Formula	Symmetry	System	Method	Remark	Result
CuMnSc2C	P4/mmm, tetragonal	-	DFT-r2SCAN	not the ground state	electronic density of states near the Fermi level (within about 0.2 eV) 0.472 states/eV per atom; spin polarisation in the vicinity of the Fermi level 3.75 %; largest atomic spin magnetic moment 3.117 Bohr magnetons
AlK2F6	P-3m1, trigonal	at a pressure of 5 GPa	OFR2	-	electronic density of states near the Fermi level (within about 0.2 eV) 1.352 states/eV per atom
FeAgS2	P6_3/mmc, hexagonal	-	v2-sregTM	doubtful	electronic density of states near the Fermi level (within about 0.2 eV) 0.882 states/eV per atom
InCd2SrGe	I4mm, tetragonal	-	BEEF-vdW	-	electronic density of states near the Fermi level (within about 0.2 eV) 0.247 states/eV per atom